DFT results

crystal; symmetry; case; measured; method; result
tetragonal MnCuAs; -; -; -; r2SCAN meta-GGA; "density 7.09 g/cm³; energy above competing phases 54 meV/atom; cohesive energy 3.57 eV/atom; states at Fermi level 0.13 per eV per atom"
orthorhombic CaGeO3 perovskite; -; -; -; r2SCAN, averaged at 300 K; mean hole mass 2.04 mₑ
Ni2Ga3; P-3m1, No. 164; -; -; a learned potential; "cost of the cheapest exchange of two atoms by a learned potential, in cells that it relaxed and DFT didn't 1.85 eV; height of the lowest other order in the smallest cells, or in any if it lies clearly below the crystal, by a learned potential, in cells that it relaxed and DFT didn't 307 meV per atom"
CsLiHfTe3; Cmcm, No. 63; -; -; r2SCAN, of the electrons alone; "refractive index 2.873; birefringence 1.020"
B4N4H3F3; R3; -; -; r2SCAN+rVV10; volume 8.9 Å³/atom
PbRu(CN)4; P2_1, No. 4; -; -; r2SCAN+rVV10; static dielectric constant 7.6
LiThH4; P4/mmm; -; -; GGA-PBEsol; resistivity at 300 K of a square wire 8 nm wide 43.7 μΩ cm
Si3P2; C2/m, No. 12; temperature: 300; -; r2SCAN meta-GGA; "lattice thermal conductivity in its best direction at 300 K by the Boltzmann equation in r2SCAN 71.29 W/(m K); lattice thermal conductivity in r2SCAN at 300 K in the worst direction 26.62 W/(m K); ratio of the lattice thermal conductivity in r2SCAN at 300 K in the best direction to that in the worst 2.7; mean lattice thermal conductivity with one isotope of each element at 300 K by the Boltzmann equation in r2SCAN 43.71 W/(m K); mean width of the phonons, as a share of their frequency, in r2SCAN at 300 K 0.3 %; share of the lattice thermal conductivity that is tunnelling between modes at 300 K by the Boltzmann equation in r2SCAN 0.0 %"
ScOBr; Pmmn, No. 59; -; -; r2SCAN with independent particles and HSE06's gap, at long wavelengths; "long-wave birefringence by independent particles 0.163; long-wave refractive index by independent particles 1.91"
HgTl3; Pm-3m, No. 221; -; -; r2SCAN meta-GGA; formation energy 0.03 eV/atom
CsRbPb2Br6; I-42m, No. 121; gap: HSE06, wavelength: 589, thickness: 500; -; HSE06, changed by as much as spin-orbit coupling changes PBE's; computed band gap with spin-orbit coupling 1.57 eV
BaGaH5; F-43m, No. 216; -; -; a learned potential, harmonic, on a structure that the potential relaxed and DFT didn't; "lowest optical phonon at Γ (negative if imaginary) by a learned potential 125 cm⁻¹; highest phonon at Γ without the LO shift by a learned potential 1884 cm⁻¹; lowest phonon among the waves that double the cell (negative if imaginary) by a learned potential 49 cm⁻¹; most imaginary phonon (negative, or 0 if there is none) by a learned potential 0 cm⁻¹; top of the phonon spectrum by a learned potential 1884 cm⁻¹; mean phonon frequency by a learned potential 737 cm⁻¹"
LiRaP; P4/nmm, No. 129; -; -; r2SCAN+rVV10 with independent particles and HSE06's gap; "electronic permittivity by independent particles 8.57; spread of the onset of absorption between polarisations 0.57 eV; absorption coefficient at 589 nm 4.88 per μm"
AgBiHgI6; R3; -; -; HSE06 hybrid DFT; computed band gap 2.29 eV
Zn4TeI6; F-43m, No. 216; -; -; r2SCAN meta-GGA; "computed least direct gap 2.80 eV; computed band gap with spin-orbit coupling 2.50 eV"
KAlMo2O8; R-3; -; KAlMo2O8 (P-3m1): density = 3.4 g/cm³ (X-ray density); r2SCAN meta-GGA; "density 3.54 g/cm³; energy above competing phases 34 meV/atom; cohesive energy 5.61 eV/atom"
ThAsF; P4/nmm, No. 129; -; -; r2SCAN meta-GGA; formation energy -2.65 eV/atom
RuAsP; P2/m, No. 10; -; -; r2SCAN meta-GGA; "hole mass in the heaviest direction 0.49 mₑ; holes' distance to the next band at their edge 0.47 eV; electrons' least distance to the next band, among the states near their edge 0.36 eV; holes' least distance to the next band, among the states near their edge 0.40 eV; distance from the electrons' edge to the other spin's 0.00 eV; distance from the holes' edge to the other spin's 0.00 eV"
YBiTe6; Amm2, No. 38; -; -; r2SCAN+rVV10; "width of the hyperbolic range of photon energy 1.03 eV; chroma C* 4; lightness L* 80; redness a* 4; yellowness b* -1; least plasma energy over polarisations 0.32 eV"
RbTl2BSe3; P2_1/c, No. 14; -; -; r2SCAN+rVV10; magnetic moment 0.00 μB/atom
CrBr2; P42/mnm; -; -; time-dependent LDA; main peak of electron energy loss by TDDFT 19.7 eV
HgCrO4; Pmn2_1, No. 31; -; -; HSE06 hybrid DFT; computed band gap 3.28 eV
LaMgSn2; P4/mmm, No. 123; -; -; r2SCAN meta-GGA; volume 27.0 Å³/atom
double perovskite Ba2YSbO6; -; -; -; r2SCAN meta-GGA; "change of the mean refractive index with pressure 0.01 10⁻³ per GPa; largest stress-optic coefficient 2.5 per TPa; largest acousto-optic figure of merit for longitudinal sound 0.15 10⁻¹⁵ s³/kg; largest Brillouin figure n⁷p²/ρv 7.6 10⁻⁹ m² s/kg"